Calculations on an In atom (neighbours O at 2.01, 2.13, 2.15 and 2.20 Å; H at 1.88 Å; nearest metal Ga at 3.07 Å; 1.88 Å from the defect) at an O vacancy holding one H (charge -1; as H on metal; the missing O was bonded to 2 In and 1 Zn; nearest metals In at 1.9 Å, In at 2.0 Å, In at 2.6 Å, Ga at 3.2 Å and Ga at 3.3 Å) in a-InGaZnO4 obtained at a quenching rate of 270 K ps⁻¹ with r²SCAN ΔSCF (remark: not checked against measurements; a learned potential made the glass; metals trap two of the electrons, and in HSE06 such forms are almost never as stable as charge +1; includes a lasting rearrangement of the glass; without the cell's charged background, about 0.2 eV higher per unit of positive charge) yield an In 3d core-level binding energy shift relative to the In average in the defect-free film of 0.06 eV.

Calculations on the reaction Si3H8(g) + H* → Si2H5* + SiH4(g) (exchange with a surface group; the molecule's Si atom gives one of its own H atoms to the leaving group, and takes the surface's) at a surface Si atom that is rebonded to a step on hydrogen-covered silicon (001)-2×1 surface containing rebonded SB steps (surface cell area 4.73 nm²) with transition-state theory on rev-vdW-DF2//r²SCAN+rVV10 (remark: not checked against measurements) yield a lg(k/s⁻¹), adsorbed state → TS, at 800 °C of 4.7 and a lg(k/s⁻¹), adsorbed state → TS, at 1000 °C of 5.9.

Calculations on gaseous WBr3 (name: tungsten tribromide) with ωB97X-D3(BJ) yield a mode 1 harmonic frequency (6 modes sorted low to high) of 50 1/cm, a mode 2 harmonic frequency (6 modes sorted low to high) of 62 1/cm, a mode 3 harmonic frequency (6 modes sorted low to high) of 63 1/cm, a mode 4 harmonic frequency (6 modes sorted low to high) of 254 1/cm, a mode 5 harmonic frequency (6 modes sorted low to high) of 308 1/cm and a mode 6 harmonic frequency (6 modes sorted low to high) of 308 1/cm.

With PBEsol at r²SCAN's lattice, we obtain for C in an interstitial position in monoclinic zirconia (defect charge +2, C1 point symmetry) a mean C–O distance (defect C to 2 O neighbours) of 1.321 Å.

With r²SCAN+rVV10, we obtain for a C atom (in C9H10O2Ru; bonded to O and Ru) of reacted RuCpEt(CO)2 (inserted into a surface Si-N bond) on Si3N4 (amorphous, 4.3 NH2 + 4.3 NH per nm²) (areal coverage of 0.86 per square nanometer) (remark: one small patch, and a learned potential made the glass; the surface is metastable, as it has a lower form; other products may be lower) a r(C-O) of 1.17 Å, a r(C-Ru) of 1.81 Å and a z − z(top heavy atom of the adsorbate-free surface) of 1.4 Å.

Calculations on the reaction MoF6 → MoF5* + F* at a full inhibitor layer of acetylacetone (enol) (bound by Hacac → C5H7O2* + H*; 0.7 per nm²) on amorphous SiO2 with 4.1 OH per nm² (1.45 nm² cell, gas at 10 Pa) with transition-state theory on r²SCAN+rVV10 (remark: not checked against measurements; a product has no bond to the surface, and might desorb; from a constrained structure, not a true saddle; one patch of a glass that a learned potential made; the product can fall back, so it assumes a further step that takes 1 s; the slab has a lower form; with estimated vibrations) yield a log10(net TOF / s⁻¹) at 250 °C, without competing reactions of -1.7, a log10(net TOF / s⁻¹) at 400 °C, without competing reactions of -4.1 and a log10(net TOF / s⁻¹) at 550 °C, without competing reactions of -5.5.

With harmonic transition-state theory on rev-vdW-DF2, we obtain for the reaction Rh(C2H4)2(Cp)* → Rh(C2H4)(Cp)* + C2H4* on Al/Rh-terminated RhAl(110) (remark: this method missed its lab check on barriers; only an estimate, as no saddle converged) a base-10 logarithm of the forward reaction rate constant in s⁻¹ at 200 °C of 0.2, a base-10 logarithm of the forward reaction rate constant in s⁻¹ at 300 °C of 2.8, a base-10 logarithm of the forward reaction rate constant in s⁻¹ at 400 °C of 4.7, a log10 of the backward rate constant in site⁻¹ s⁻¹ at 300 °C and unit coverages of -11.0 and a base-10 logarithm of the reactive sticking coefficient at 300 °C of -8.0.

Calculations on N_O + F near the interface of amorphous Al2O3 on amorphous InGaZnO4 (depth in a-InGaZnO4 = 0.2 Å, relative to interface 1) with HSE06 (remark: one site in one model) yield a total spin magnetisation in charge state -1 of 1 Bohr magnetons and a highest Hirshfeld atomic spin density, on N, q = -1 of 0.73 Bohr magnetons.

With one-shot HSE06 on r²SCAN+rVV10 orbitals and geometries, we obtain for a free-standing (01-11) film of 6 cation layers cut from hexagonal (P-3m1) La2O3 (Miller indices referred to a 3.9 × 3.9 × 6.1 Å cell, 2×1 surface cell, 1 H2O adsorbed per 55 Å² cell on each surface) (remark: the same calculation in r2SCAN+rVV10 missed its lab check) a surface energy per unit area (mean of both faces, relative to the crystal and free H2O at 0 K) of 0.2 J/m^2 and an integral adsorption energy per H2O, starting from the uncovered film (negative for exothermic uptake) of -1.579 eV.

Calculations on the aqueous cleavage of the Ge-Ge bond of Ge(GeH3)(OH)2-GeH3 (a cluster model of germanium) by acid hydrolysis with H3O⁺ (3 further explicit waters, etchant at 1 mol/L, direct path with no adduct) with ωB97M-V/SMD//B3LYP-D4 (remark: this method missed its lab check; the change with temperature is unreliable; probably too high, as the hydronium must stay beside the bond; ωB97M-V's barriers for Ge and SiGe are far above those from measured etch rates) yield a largest free energy barrier at 80 °C measured from the reactants or any preceding minimum of 186.9 kJ/mol, a log10 of the Eyring rate constant per bond (s⁻¹) at 80 °C and 1 M etchant of -14.8, a largest free energy barrier at 160 °C measured from the reactants or any preceding minimum of 204.3 kJ/mol and a log10 of the Eyring rate constant per bond (s⁻¹) at 160 °C and 1 M etchant of -11.7.

Calculations on an isolated Se⁰–Kr⁰ atom pair (lowest-energy electronic solution found, interaction potential in units of the bare nucleus–nucleus Coulomb energy) with scalar-relativistic r²SCAN (remark: not checked against measurements) yield a screening function φ(2.2 Å) of 0.000192, a screening function φ(2.4 Å) of 0.000158, a screening function φ(2.6 Å) of 9.89e-05, a screening function φ(2.8 Å) of 4.95e-05, a screening function φ(3 Å) of 2.23e-05 and a screening function φ(3.25 Å) of 5.74e-06.

With r²SCAN, we obtain for Sc2Rh5GaB2 (P4/mbm) (r2SCAN structure) a mean Fermi velocity v_F of 3.91 ×10⁵ m/s.

Calculations on the reaction Ru(C2H5)Cp(CO)2(g) + 5 NH3(g) → Ru(s) + C2H4(g) + 5 HCN(g) + 2 CO(g) + 8 H2(g) with optB88-vdW//rev-vdW-DF2 (remark: this method missed its lab check, putting depositions too far uphill) yield an E_elec(products) − E_elec(reactants) of 12.11 eV, a ΔG at 200 °C with each gas at 1 bar of 3.53 eV, a ΔG at 300 °C with each gas at 1 bar of 2.17 eV and a ΔG at 400 °C with each gas at 1 bar of 0.78 eV.

Calculations on the reaction H(surface) + HI(g) → I(surface) + H2(g) on Ge(111), H-capped at every top Ge atom, with I in place of 2.4 H per nm² (surface unit cell of 1.25 nm²) with RPA@PBEsol//r²SCAN+rVV10 (remark: r2SCAN+rVV10 missed its lab check on metals) yield an integral reaction energy at this coverage, averaged from zero coverage of -1.06 eV.

Calculations on antimony telluride (Sb2Te3) (R-3m) (tetradymite structure) with r²SCAN+rVV10 (remark: on a k-mesh that may miss the band edges) yield a computed band gap energy E_g of 0.28 eV. Experimentally, Sb2Te3 (rhombohedral, R-3m) has a band gap of 0.3 eV.

With PBEsol, we obtain for wurtzite GaN:Zn (18.8% of cation sites) with compensating N vacancies (6.25% of N sites) (fully relaxed, single Ga39Zn9N45 SQS, single domain) (remark: the same calculation in r2SCAN+rVV10 missed its lab check; the gap is narrow, which makes responses unsure) a 33 component of the piezoelectric strain tensor d of 3.8 pm/V, a 31 component of the piezoelectric strain tensor d of -2.0 pm/V, a 15 component of the piezoelectric strain tensor d of -4.0 pm/V and a clamped-film piezoelectric coefficient d33,f along c of 2.68 pm/V.

Calculations on a full inhibitor layer of ethanethiol (bound by EtSH → C2H5S* + ½ H2) on Mo(110) (clean surface) (1.54 nm² slab cell, inhibitor loading 5.9 molecules/nm²) with rev-vdW-DF2//r²SCAN+rVV10 (remark: r2SCAN+rVV10 missed its lab check on layers' densities and losses) yield an average reaction energy per molecule of -2.39 eV and a reaction energy for reinstating the most weakly bound molecule in the layer of -1.91 eV.

With PBEsol, we obtain for Ca-Nb co-doped m-ZrO2 (P21/c), 3.12 cat% Ca and 6.25 cat% Nb (unstressed, disorder represented by a single Zr29Nb2CaO64 quasirandom cell) (remark: not checked against measurements) an average ion-clamped dielectric constant ε_∞ of 5.38.

With transition-state theory on rev-vdW-DF2//r²SCAN+rVV10, we obtain for the reaction [C2H5O]* + MoO2Cl2 → Cl* + [C2H5O]MoO2Cl at a full inhibitor layer of ethanol (bound by EtOH → C2H5O* + ½ H2; 6.7 per nm²), less one molecule per cell, on clean TiN(100) (1.78 nm² supercell, gas pressure 10 Pa) (remark: not checked against measurements; no saddle was found; the products lie above the transition state; with estimated vibrations) a log10 of the reactive sticking coefficient at 400 °C of -0.2.

With PBEsol (partly with r²SCAN force constants) + T-matrix and Boltzmann transport, we obtain for Be on the Si site in zinc-blende GeSi (F-43m) (ordered model, q = -2, without phonon-carrier scattering) (remark: the same calculation in r2SCAN missed its lab check on dopants that give free carriers; the change in the bonds probably reaches beyond the atoms calculated; the real, disordered material conducts heat much less well) a defect concentration at which κ_latt(300 K) is 10% below its defect-free value of 3.3e+19 cm⁻³ and a defect concentration at which κ_latt(300 K) is 50% below its defect-free value of 4.2e+20 cm⁻³.

With scalar-relativistic LDA, we obtain for an isolated pair of neutral Be and Pb atoms (lowest electronic state found, relative to the separate atoms) (remark: not checked against measurements) an interatomic potential at 0.45 Å of 753.9 eV, an interatomic potential at 0.5 Å of 561.6 eV, an interatomic potential at 0.6 Å of 331.3 eV and an interatomic potential at 0.7 Å of 200.5 eV.

With r²SCAN, we obtain for H_i in a-In-Zn-O (In:Zn = 1:3) (N = 153 atoms, sample 2, E_F − E_CBM = 0, with respect to ½H2) (remark: a learned potential made the glass; not checked against measurements) a formation energy of the energetically most favourable site, charge +1 of -1.58 eV and an E_form at the most stable site (q = -1, hydride only for q = -1) of 1.19 eV.

With r²SCAN, we obtain for an In atom (bonded to 5 O; to 4 O without the defect; 2.67 Å from the defect) at interstitial H (charge +1; as a hydroxyl; nearest metals Zn at 2.5 Å, Zn at 2.5 Å, In at 2.7 Å, Zn at 2.7 Å and In at 3.0 Å) in amorphous InGaZnO_x (In/Ga/Zn molar ratio 2/1/3) (remark: not checked against measurements; a learned potential made the glass; without the cell's charged background, about 0.2 eV higher per unit of positive charge; with the core hole its sign may differ) an initial-state indium 1s core-electron binding energy minus its mean value in the film without defects of 0.38 eV and an initial-state indium 1s core-electron binding energy minus that of the same atom without the defect of -0.02 eV.

With HSE06, we obtain for Te on the O site in baddeleyite-type hafnium oxide (O site surrounded by 4 Hf atoms averaging 2.20 Å away, m_tot(q = +5) = 1 μB, m_tot(q = +4) = 0 μB, q = +5 not in its ground-state configuration) (remark: it has rearranged away from the named sites; one charge is never the lowest (negative U); an unsure charge correction; such values missed their lab check) a luminescence band width at 0 K for capture of an electron by the defect with charge +5 of 0.50 eV.

With ωB97M-V//ωB97X-D3(BJ), we obtain for the dissociation of gaseous SnH2(NH2)2⁻ into SnH2(NH2)⁻ and NH2 (remark: not checked against measurements; the ion is at best metastable) a ΔE_diss(0 K) of 1.11 eV.

With detailed balance with unit sticking on optB88-vdW//rev-vdW-DF2, we obtain for a CH3CHCH2 surface species on tetragonal MoSi2(110) with Mo and Si in the outermost layer (remark: the same calculation in rev-vdW-DF2 missed its lab check on binding energies) a log10 k_des (s⁻¹) at 200 °C of 6.2, a log10 k_des (s⁻¹) at 300 °C of 8.3 and a log10 k_des (s⁻¹) at 400 °C of 9.8.

Calculations on HfO2:Sn (non-polar orthorhombic, Pbcn) with Sn at 6.25% of cation sites and 3.12% uncompensated vacancies on the O sites (unstressed, disorder represented by a single Hf30Sn2O62 quasirandom cell) with PBEsol (remark: not checked against measurements) yield a smallest of the three pseudocubic lattice parameters of 4.910 Å, an intermediate pseudocubic lattice parameter of 5.197 Å and a largest pseudocubic lattice parameter of 5.697 Å.

With scalar-relativistic LDA, we obtain for an isolated Xe⁰–Pb⁰ atom pair (energies in the center-of-mass system, collision at zero impact parameter, lowest state found) (remark: not checked against measurements; lacks spin-orbit coupling, which matters here) a r_min(E = 1 eV) of 2.487 Å, a r_min(E = 3 eV) of 2.271 Å, a r_min(E = 10 eV) of 1.970 Å, a r_min(E = 30 eV) of 1.664 Å and a r_min(E = 100 eV) of 1.331 Å.

With rev-vdW-DF2, we obtain for O_Se defect in a free-standing 1T-ZrSe2 monolayer (remark: not checked against measurements) a defect formation energy in the neutral charge state, with chemical potentials set by O2 gas and solid Se of -2.89 eV.

With B3LYP-D4/C-PCM, we obtain for the fourth transition state in the aqueous cleavage of the Si-O bond of Si(OSiH3)F2-OSiH3 (a cluster model of SiO2) by water (3 further explicit waters, in pure water, associative path; at this point: Si-O breaks) a Si–O distance to the leaving group of 2.248 Å and an unsigned wavenumber of the imaginary mode of 148 1/cm.

Calculations on near-interface oxygen vacancy in a-HfO2/a-InGaZnO4 (1.0 Å into the amorphous InGaZnO4 from interface 1, total charge +2, reaction: H in the O vacancy + H on a nearby anion → the vacancy + H2) with r²SCAN (remark: one path at one site in one model; only H's modes are counted; not checked against measurements) yield a zero-point energy correction to the forward activation energy, with hydrogen of -0.157 eV, a ZPE correction to the forward barrier (D) of -0.111 eV, a zero-point shift of the backward barrier, protium of -0.045 eV, a zero-point vibrational energy correction to the reverse activation barrier, deuterium isotope of -0.032 eV, a ZPE correction to ΔE_rxn with ordinary hydrogen (protium) of -0.113 eV and a ZPE(final state) − ZPE(initial state), D isotope of -0.080 eV.

Calculations on an isolated Be⁰–Ga⁰ atom pair (energies in the center-of-mass system, collision at zero impact parameter, lowest state found) with scalar-relativistic LDA (remark: not checked against measurements) yield a r_min(E = 1 eV) of 1.666 Å, a r_min(E = 3 eV) of 1.494 Å, a r_min(E = 10 eV) of 1.234 Å, a r_min(E = 30 eV) of 0.955 Å, a r_min(E = 100 eV) of 0.688 Å and a r_min(E = 300 eV) of 0.4903 Å.